Computed values

We ran HSE03 on Ag2CuIn4 (space group C2/m) and found that its calculated energy band gap is 0.00 eV.